Calculations on ScAuAg in I4mm (+2% strain along [110], no Poisson relaxation) with DFT-r2SCAN yield a N(E) within ~0.2 eV of EF of 0.359 states/eV per atom, a mean carrier speed at the Fermi energy of 5.688 10⁵ m/s, an energy relative to the unstrained structure of 4.573 meV per atom and a uniaxial normal stress (compression negative) of 3.929 GPa.
Calculations on HfBi2 in P4/nmm with DFT-PBEsol yield a N(E) within ~0.2 eV of EF of 0.398 states/eV per atom.
With DFT-PBEsol, we obtain for WPt2 in Immm (at 8 GPa) a N(E) within ~0.2 eV of EF of 0.532 states/eV per atom and a mean carrier speed at the Fermi energy of 5.878 10⁵ m/s.
Calculations on RuPtAl2 in Pmmm with r²SCAN+SOC yield a N(E) within ~0.2 eV of EF of 0.206 states/eV per atom and a mean carrier speed at the Fermi energy of 7.562 10⁵ m/s.
Calculations on TaNb₂W₃ in P4/mmm with SCAN yield a N(E) within ~0.2 eV of EF of 0.627 states/eV per atom.
Calculations on Hf2RhCu3 in P4mm (at 16 GPa) with DFT-r2SCAN yield a N(E) within ~0.2 eV of EF of 0.449 states/eV per atom.
Calculations on CrB-type YSi in Cmcm (ε_biax = +3% in the (100) plane, all other strains zero) with TPSS yield a N(E) within ~0.2 eV of EF of 0.562 states/eV per atom and a mean carrier speed at the Fermi energy of 4.275 10⁵ m/s.
Calculations on ZrVNb₂N₄ in Pmm2 with LAK yield a N(E) within ~0.2 eV of EF of 0.448 states/eV per atom.
With WC, we obtain for Cu3Au-type VIr₃ a N(E) within ~0.2 eV of EF of 0.553 states/eV per atom and a mean carrier speed at the Fermi energy of 4.766 10⁵ m/s.
Calculations on GeC in P6̄m2 with GFN1-xTB (tight binding) yield a N(E) within ~0.2 eV of EF of 0.510 states/eV per atom, a mean carrier speed at the Fermi energy of 6.751 10⁵ m/s and a total-energy difference E − E_R3m of 1259 meV per atom.
Calculations on YRhCoP2 in I-4m2 (on the lattice of CaRhCoP2) with DFT-r2SCAN yield a N(E) within ~0.2 eV of EF of 0.335 states/eV per atom, a spin polarization near the Fermi level of 5.09 % and a maximum spin magnetic moment on a single atom of 1.234 μB.
Calculations on NbNi₆Ga in P6̄m2 with DFT-r2SCAN yield a N(E) within ~0.2 eV of EF of 0.449 states/eV per atom.
With DFT-PBEsol, we obtain for ilmenite MnIrO₃ (remark: not the ground state) a N(E) within ~0.2 eV of EF of 0.834 states/eV per atom and a maximum spin magnetic moment on a single atom of 3.514 μB.
Calculations on BaIr₂O₆ in P3̄1m with DFT (LDA) yield a N(E) within ~0.2 eV of EF of 0.666 states/eV per atom.
With r²SCAN+D3(BJ), we obtain for Y₄CuZn₂Al in R3̄m a N(E) within ~0.2 eV of EF of 0.718 states/eV per atom.
Calculations on Mn₂CoIn in F4̄3m with optPBE-vdW (remark: not the ground state) yield a N(E) within ~0.2 eV of EF of 0.717 states/eV per atom, a mean carrier speed at the Fermi energy of 3.074 10⁵ m/s, a spin polarization near the Fermi level of -30.10 % and a maximum spin magnetic moment on a single atom of 3.416 μB.